Simulation summary

HSE06@PBE gives Ga6PAs5 (Cm) (-2% biaxial strain in the (010) plane) a theoretical lowest direct band-gap energy E_dir of 1.558 eV.
LAK predicts that TiW2Mn (P4/nmm) has a R(589 nm) of 54.24 %, an optical constant n at 589 nm of 4.088, an Im(ñ) at 589 nm of 3.138, an optical constant n at 193 nm of 1.299 and an Im(ñ) at 193 nm of 3.036.
DFT (r2SCAN) predicts that HfAl4C5 (R-3m) has an atomic volume of 10.2 Å^3/atom.
SevenNet-0 (machine-learned potential) gives Co₄Zn₃Sn (I4/mmm, tetragonal) an elastic stiffness constant C44 of 82.45 GPa, a Poisson's ratio (Hill) of 0.369, a polycrystalline longitudinal elastic wave velocity v_l of 5.001 km s⁻¹, a transverse sound velocity v_t of the polycrystalline aggregate of 2.280 km s⁻¹ and a Debye characteristic temperature from elastic data of 326.7 K.